DFT results

crystal, system, functional, remark, result
vacant O site near the boundary between Al2O3 and Al0.25Ga0.75N(0001), "0.8 Å into the amorphous Al2O3 from interface 1, the Ga face, (0001), of Al0.25Ga0.75N against Al2O3, total charge +1, reaction: H in the O vacancy → the vacancy + H on a nearby anion", HSE06, one path at one site in one model; not checked against measurements, forward barrier 1.99 eV; reverse barrier 0.70 eV; reaction energy (final less initial state) 1.28 eV
silicon dangling bond with two O back-bonds and one Si back-bond near the SiO2/Si(001) interface (model no. 2), "0.9 Å into the amorphous SiO2 from interface 1, total charge 0, reaction: Si-H + H′2 → Si-H′ + HH′", HISS, one path at one site in one model; the same calculation in HSE06 missed its lab check, forward barrier 2.45 eV; reverse barrier 2.54 eV; reaction energy (final less initial state) -0.10 eV
regular Al-O bond near the interface of Al2O3 on Ga-terminated GaAs(001), "1.2 Å into the amorphous Al2O3 from interface 1, the upper cation-terminated (001) face of GaAs against Al2O3, total charge 0, reaction: Al-O + HF → Al-F + H-O", r2SCAN, one path at one site in one model; the bonds that change differ from those named; may include a change elsewhere in the stack; the start is hardly a minimum; not checked against measurements, forward barrier 0.02 eV; reaction energy (final less initial state) -1.56 eV
O-vacancy defect near the interface between HfO2 and Si(001), "0.3 Å into the amorphous HfO2 from interface 1, the upper (001) face of Si against HfO2, total charge +1, reaction: H in the O vacancy → the vacancy + H on a nearby anion", HISS, one path at one site in one model; not checked against measurements, forward barrier 2.30 eV; reverse barrier 2.39 eV; reaction energy (final less initial state) -0.09 eV
host-network oxygen near the interface of a-InGaZnO4 covered by a-SiO2 (model 2), "2.1 Å into the amorphous InGaZnO4 from interface 2, total charge +1, reaction: O-H → H on another O, sought towards the channel's middle", HISS, one path at one site in one model; an end point may not be fully relaxed; the reactants have a lower arrangement; not checked against measurements, forward barrier 0.83 eV; reaction energy (final less initial state) -1.14 eV
oxygen vacancy near the a-Al2O3/a-InGaZn4O7 interface, "2.6 Å into the amorphous InGaZn4O7 from interface 2, total charge +1, reaction: H in the O vacancy → the vacancy + H on a nearby anion", HISS, one path at one site in one model; not checked against measurements, forward barrier 1.61 eV
oxygen vacancy near the a-HfO2/a-In3GaZn2O8 interface, "0.5 Å into the amorphous In3GaZn2O8 from interface 2, total charge +2, reaction: H in the O vacancy + H on a nearby anion → the vacancy + H2", r2SCAN, one path at one site in one model; not checked against measurements, forward barrier 1.18 eV; reverse barrier 0.05 eV; reaction energy (final less initial state) 1.13 eV
an O vacancy near the interface of amorphous HfO2 on monolayer WS2, "2.1 Å into the amorphous HfO2 from interface 1, total charge +1, reaction: H in the O vacancy → the vacancy + H on a nearby anion", HISS, one path at one site in one model; not checked against measurements, forward barrier 2.75 eV
a Si dangling bond (backed by two Si and one O) near the interface of HfO2/SiO2 on Si(001), "0.6 Å into the Si from interface 1, the upper (001) face of Si against SiO2, total charge 0, reaction: Si• + H2S → Si-SH + H", r2SCAN, "one path at one site in one model; the released atom ends up bonded, not free; more than one step, with one saddle converged; not checked against measurements", forward barrier 0.27 eV; reverse barrier 1.32 eV
vacant O site near the interface of amorphous Al2O3 on bixbyite-phase In2O3(001), "2.4 Å into the bixbyite In2O3 from interface 1, total charge +1, reaction: H in the O vacancy → the vacancy + H on a nearby anion", HSE06, one path at one site in one model; not checked against measurements, forward barrier 1.71 eV
regular Si-O bond near the interface of nitrided SiO2 on 4H-SiC(11-20), "0.7 Å into the amorphous SiO2 from interface 1, total charge 0, reaction: Si-O + H2 → Si-H + H-O", HSE06, one path at one site in one model; not checked against measurements, forward barrier 2.41 eV; reverse barrier 0.60 eV; reaction energy (final less initial state) 1.81 eV
a regular Ga-O bond near the interface of amorphous Al2O3 on amorphous InGa3Zn2O8, "1.3 Å into the amorphous Al2O3 from interface 1, total charge 0, reaction: among the atoms of Ga-O + H2, a step that breaks H-H and forms O-H and Al-H", r2SCAN+rVV10, one path at one site in one model; a more direct path may be much lower; a higher saddle may be missing; not checked against measurements, forward barrier 1.50 eV; reverse barrier 0.58 eV
"near-interface As dangling bond back-bonded to one Al, one Ga and one In in Al2O3/As-terminated In0.5Ga0.5As(001)", "1.1 Å into the In0.5Ga0.5As from interface 1, the upper As-terminated (001) face of In0.5Ga0.5As against Al2O3, total charge 0, reaction: among the atoms of As• + HF, a step that breaks F-H and forms As-H", RPBE, one path at one site in one model; a more direct path may be much lower; not checked against measurements, forward barrier 0.05 eV; reverse barrier 0.71 eV
oxygen atom at a regular site near the amorphous Al2O3/amorphous In3GaZn2O8 interface, "0.1 Å into the amorphous In3GaZn2O8 from interface 1, total charge +1, reaction: O-H → H on another O, sought towards the channel's middle", HISS, one path at one site in one model; not checked against measurements, forward barrier 0.45 eV; reverse barrier 0.89 eV; reaction energy (final less initial state) -0.44 eV
O vacancy close to the o-Hf0.5Zr0.5O2(100)/a-SiO2 heterointerface, "3.0 Å into the orthorhombic Hf0.5Zr0.5O2 from interface 1, total charge +1, reaction: H in the O vacancy → the vacancy + H on a nearby anion", HSE06, one path at one site in one model; not checked against measurements, forward barrier 2.93 eV; reverse barrier 1.14 eV; reaction energy (final less initial state) 1.78 eV
a Ge dangling bond (backed by two Si and one Ge) near the interface of SiO2 on relaxed Si0.5Ge0.5(001), "1.4 Å into the Si0.5Ge0.5 from interface 1, total charge 0, reaction: Ge-H → bare Ge + H in a nearby bond", HSE06, one path at one site in one model; this method missed its lab check, forward barrier 2.21 eV; reverse barrier 0.57 eV; reaction energy (final less initial state) 1.65 eV
SiO2/Si0.75Ge0.25(001) strained to Si, "Si dangling bond (backed by two Si and one Ge, a centre of the Pb family) near the interface, 0.9 Å into the Si0.75Ge0.25 from interface 1, total charge 0, reaction: Si-Cl + H2O → Si-OH + HCl", r2SCAN+rVV10, one path at one site in one model; not checked against measurements, forward barrier 0.67 eV; reverse barrier 0.18 eV; reaction energy (final less initial state) 0.49 eV
a Ga dangling bond (backed by three N) near the interface of Al2SiO5 on GaN(0001), "0.9 Å into the GaN from interface 1, the Ga face, (0001), of GaN against Al2SiO5, total charge +1, reaction: Ga-H + H on an anion → bare Ga + H2", HSE06, one path at one site in one model; the reactants have a lower arrangement; not checked against measurements, forward barrier 0.14 eV; reaction energy (final less initial state) -0.04 eV
an O vacancy near the interface of amorphous Al2O3 on amorphous InGaZnO4, "5.1 Å into the amorphous Al2O3 from interface 2, total charge +2, reaction: H in the O vacancy + H on a nearby anion → the vacancy + H2", HSE06, one path at one site in one model; not checked against measurements, forward barrier 1.05 eV
regular Zn–O bond near the interface between amorphous InGaZn4O7 and amorphous HfO2 on top of it, "1.9 Å into the amorphous InGaZn4O7 from interface 2, total charge 0, reaction: Zn-O + H2 → Zn-H + H-O", RPBE, one path at one site in one model; may include a change elsewhere in the stack; not checked against measurements, forward barrier 0.78 eV; reverse barrier 0.26 eV; reaction energy (final less initial state) 0.53 eV
"threefold-coordinated Si atom bonded to two N and one O, close to the Si2N2O/Si(001) interface", "3.5 Å into the amorphous Si2N2O from interface 1, total charge 0, reaction: Si• + HF → Si-F + H", r2SCAN, "one path at one site in one model; the released atom ends up bonded, not free; an end point may not be fully relaxed; not checked against measurements", forward barrier 0.90 eV; reverse barrier 1.54 eV; reaction energy (final less initial state) -0.64 eV
an O vacancy near the interface of GeO2 on Ge(001), "0.6 Å into the amorphous GeO2 from interface 1, total charge 0, reaction: Ge-Ge + H2O → Ge-OH + H-Ge", r2SCAN+rVV10, one path at one site in one model; an end point may not be fully relaxed; may include a change elsewhere in the stack; the path dips below its start; not checked against measurements, forward barrier 0.53 eV; reaction energy (final less initial state) -0.44 eV
regular Si-Si bond near the interface of SiO2 on relaxed Si0.25Ge0.75(001), "0.7 Å into the Si0.25Ge0.75 from interface 2, total charge 0, reaction: Si-Si + H2 → Si-H + H-Si", RPBE, one path at one site in one model; a route with other bond changes is lower; not checked against measurements, forward barrier 1.56 eV; reverse barrier 1.92 eV
"undercoordinated In with one dangling bond, two bonds to As and one to O near the interface of HfO2-capped, In-terminated InAs(001)", "0.3 Å into the InAs from interface 1, the upper cation-terminated (001) face of InAs against HfO2, total charge +1, reaction: In-H + H in a bond of the channel → bare In + H2", HISS, one path at one site in one model; the bonds that change differ from those named; not checked against measurements, forward barrier 0.93 eV; reverse barrier 0.91 eV; reaction energy (final less initial state) 0.02 eV
a regular Zn-O bond near the interface of amorphous HfO2 on amorphous InGa3Zn2O8, "0.3 Å into the amorphous HfO2 from interface 1, total charge 0, reaction: Zn-O + H2 → Zn-H + H-O", r2SCAN, one path at one site in one model; the bonds that change differ from those named; not checked against measurements, forward barrier 0.06 eV
regular Hf–O bond near the interface between amorphous SiO2 and amorphous HfO2 on top of it, "2.1 Å into the amorphous HfO2 from interface 1, total charge 0, reaction: among the atoms of Hf-O + H2O, a step that breaks Hf-O, Hf-O, Hf-O and O-H and forms Hf-O, Hf-O, Hf-O, Hf-O, Hf-O and O-H", HSE06, one path at one site in one model; a more direct path may be much lower; not checked against measurements, forward barrier 2.34 eV; reverse barrier 0.83 eV
silicon dangling bond back-bonded to one oxygen and two germanium atoms near the interface of HfO2/SiO2 on Si0.75Ge0.25(001) biaxially strained to match silicon, "0.4 Å into the Si0.75Ge0.25 from interface 4, the lower (001) face of Si0.75Ge0.25 against SiO2, total charge 0, reaction: among the atoms of Si• + H2S, a step that breaks Hf-S and forms Si-S and Hf-H", RPBE, one path at one site in one model; a more direct path may be much lower; not checked against measurements, forward barrier 0.48 eV; reverse barrier 0.15 eV
regular Hf–O bond near the interface between amorphous In2O3 and amorphous HfO2 on top of it, "2.0 Å into the amorphous HfO2 from interface 1, total charge 0, reaction: Hf-O + H2 → Hf-H + H-O", HISS, one path at one site in one model; may include a change elsewhere in the stack; not checked against measurements, forward barrier 0.95 eV; reverse barrier 0.62 eV; reaction energy (final less initial state) 0.34 eV
V_N near the Si3N4/Al0.25Ga0.75N interface on the polar faces of Al0.25Ga0.75N, "1.5 Å into the amorphous Si3N4 from interface 1, the metal face, (0001), of Al0.25Ga0.75N against Si3N4, total charge +2, reaction: H in the N vacancy → the vacancy + H on a nearby anion", r2SCAN, one path at one site in one model; not checked against measurements, forward barrier 1.39 eV; reverse barrier 2.24 eV; reaction energy (final less initial state) -0.84 eV
regular Si–Si pair bond in the near-interface region of Si4O5N2 on Si(001), "0.1 Å into the amorphous Si4O5N2 from interface 2, total charge 0, reaction: Si-Si + H2 → Si-H + H-Si", RPBE, "one path at one site in one model; more than one step, with one saddle converged; not checked against measurements", forward barrier 1.94 eV; reverse barrier 0.86 eV
N dangling bond (backed by two Si and one Ga) near the interface of Si3N4 on the polar faces of GaN, "1.5 Å into the amorphous Si3N4 from interface 1, the Ga face, (0001), of GaN against Si3N4, total charge 0, reaction: N-H → bare N + H on a nearby anion", HISS, one path at one site in one model; not checked against measurements, forward barrier 0.49 eV; reverse barrier 0.38 eV; reaction energy (final less initial state) 0.12 eV